PBEsol+D3(BJ) predicts that orthorhombic AlAs₂Ga₂Sb in Imm2, orthorhombic has a mean electron effective mass of 0.04 electron masses.

PBE predicts that monoclinic Cd₂HgMg₂Te₆Zn in C2, monoclinic has a mean electron effective mass of 0.09 electron masses.

PBEsol gives trigonal CsF₆RbZr in P3m1, trigonal a mean electron effective mass of 2.99 electron masses.

LDA predicts that cubic Al₄CdO₈Zn in F-43m, cubic has a mean electron effective mass of 0.32 electron masses.

PBE+D3(BJ) gives a two-dimensional structure of monoclinic S₃SeW₂ in Cm, monoclinic (1L) (remark: doubtful) a mean electron effective mass of 0.42 electron masses.

optB88-vdW gives SnPbGe2Se4 in Pm a mean electron effective mass of 0.28 electron masses.

PBEsol gives monoclinic La₂NbO₈Ta in P2, monoclinic (remark: doubtful) a mean electron effective mass of 2.31 electron masses.

PBEsol gives cubic CdIn₄MgO₈ in F-43m, cubic a mean electron effective mass of 0.19 electron masses.

PBE gives CdZn2TeSe2 in P3m1 a mean electron effective mass of 0.06 electron masses.

PBE predicts that PbZrSn2O8 in Cmm2 has a mean electron effective mass of 0.26 electron masses.

PBE gives Sc3AlInN5 in Cmcm a mean electron effective mass of 0.29 electron masses.

LDA predicts that a two-dimensional structure of trigonal HSi₃ in P-3m1, trigonal (1L) has a mean electron effective mass of 0.21 electron masses.

r2SCAN+D3(BJ) gives a two-dimensional structure of orthorhombic ClGaTe in Pnnm, orthorhombic (1L) a mean electron effective mass of 0.31 electron masses.

PBEsol predicts that In2AlP3 in P1 has a mean electron effective mass of 0.11 electron masses.

revPBE predicts that rhombohedral BiRh₂SbZr₂ in R3m, rhombohedral has a mean electron effective mass of 1.68 electron masses.

LDA (VWN) predicts that a two-dimensional structure of rhombohedral Sb₂S₃ (antimony trisulfide) in R-3m, rhombohedral (1L) has a mean electron effective mass of 0.15 electron masses.

PBEsol predicts that rhombohedral ScAlO₃ (scandium aluminate) in R3c, rhombohedral (remark: doubtful) has a mean electron effective mass of 2.64 electron masses.

PBE gives monoclinic Br₂Cl₃K₅ in C2/m, monoclinic a mean electron effective mass of 0.42 electron masses.

LDA predicts that monoclinic As₂Ga₆In₆P₉Sb in Pm, monoclinic has a mean electron effective mass of 0.05 electron masses.

PBE+D3 gives orthorhombic Cd₂SeTe₃Zn₂ in Fmm2, orthorhombic a mean electron effective mass of 0.06 electron masses.

PBEsol predicts that InScGa2O6 in R3 has a mean electron effective mass of 0.30 electron masses.

PBE gives monoclinic MgSiO₃ (magnesium metasilicate) in C2/m, monoclinic a mean electron effective mass of 0.38 electron masses.

LDA predicts that CaH4CdO4 in P2/m has a mean electron effective mass of 0.39 electron masses.

r²SCAN gives orthorhombic Al₂AsGa₃Sb₄ in Imm2, orthorhombic (remark: doubtful) a mean electron effective mass of 0.07 electron masses.

optB88-vdW gives monoclinic AlIn₂N₆Sc₃ in C2/m, monoclinic a mean electron effective mass of 0.56 electron masses.

LAK predicts that monoclinic Hf₂S₃Se₃Sn in Cm, monoclinic has a mean electron effective mass of 0.52 electron masses.

r2SCAN+D3(BJ) predicts that Sb2SSeTe in Pm (remark: doubtful: the gap is so narrow that the bands may be inverted) has a mean electron effective mass of 0.20 electron masses.

PBE predicts that triclinic Al₃As₆Ga₂In in P1, triclinic has a mean electron effective mass of 0.06 electron masses.

WC predicts that monoclinic AlGa₂Li₃OS₅ in Cm, monoclinic (remark: doubtful) has a mean electron effective mass of 0.64 electron masses.

mBJ gives monoclinic Ge₃O₈Sn in C2/m, monoclinic a mean electron effective mass of 0.30 electron masses.

LDA predicts that rhombohedral GeMgO₆Si₂ in R3, rhombohedral has a mean electron effective mass of 1.16 electron masses.

PBE gives tetragonal Ba₃Ca₂Mo₂O₁₂Sr in P-4m2, tetragonal (remark: doubtful) a mean electron effective mass of 0.90 electron masses.